Computed values

Cr3Os in Pm-3n | LDA (remark: doubtful: it includes the strain energy of another functional's geometry) | enthalpy of formation: 0.04 eV per atom
SrSnHf2O6 in R3 | r2SCAN | enthalpy of formation: -3.20 eV per atom
PtAg2CuIn2 in P3m1 | PBEsol | enthalpy of formation: -0.12 eV per atom
Rb2TeCl4Br2 in I4/mmm | HSE06 | enthalpy of formation: -1.27 eV per atom
GeHfO3 in R3m | HSE06 | enthalpy of formation: -2.61 eV per atom
MgLiCuSnSTe3 in P1 | rSCAN (remark: doubtful: it includes the strain energy of another functional's geometry) | enthalpy of formation: -0.67 eV per atom
RbAg2PS4 in I-42m | LDA (remark: doubtful: it includes the strain energy of another functional's geometry) | enthalpy of formation: -0.55 eV per atom
Ga4AlAs2Sb3 in Imm2 | PET-OMAD-S (machine-learned potential) | enthalpy of formation: -0.19 eV per atom
Ca2PdIr3Ge2P2 in C2 | PET-OMat-S (machine-learned potential) | enthalpy of formation: -0.73 eV per atom
MgCN2 in P63/mmc | PET-OMat-S (machine-learned potential) | enthalpy of formation: -0.71 eV per atom [expt.: MgCN2 (R-3m): formation enthalpy = -252.3 kJ/mol]
Hf2Ir3Ni4 in C2/m | LDA (remark: doubtful: it includes the strain energy of another functional's geometry) | enthalpy of formation: -0.36 eV per atom
SrBi3Fe3TiO12 in R3 | BEEF-vdW (remark: doubtful: it includes the strain energy of another functional's geometry) | enthalpy of formation: -1.70 eV per atom